compound; space group; system; method; remark; result
ordered Ga0.5Al0.5N; P3m1, #156; neutral vacancy on the Ga sublattice, 36 atoms per supercell, pure elements as reference; DFT-r2SCAN; doubtful: it includes the strain energy of another functional's geometry; formation energy 7.5 eV
Ba2Sr4PbSnO2; P-4m2, #115; -; DFT (LDA); -; formation energy -1.6 eV/atom